Calculated properties

crystal; symmetry; theory; volume per atom [A^3/atom]
MoSeTe; R3m; LDA; 21.9
ZrSn2GeO8; #82; PBEsol; 10.9